{"compound": "amorphous SiO2 surface with an OH density of 4.1 nm⁻²", "system": "full inhibitor layer of trimethoxy(propyl)silane (bound by Si(nPr)(OMe)3 + H* → SiC5H13O2* + CH4O), grafting density 2.8 molecules/nm², 1.45 nm² simulation cell", "method": "r2SCAN+rVV10", "remark": "one patch of a glass that a learned potential made; the slab has a lower form; this layer may not form", "maximum pinhole diameter after loss of the most weakly bound molecule [Å]": 4.2, "fractional coverage based on van der Waals radii": 0.97, "maximum pinhole diameter [Å]": 0.7, "mean h_top of the molecules, measured from the surface [Å]": 4.7}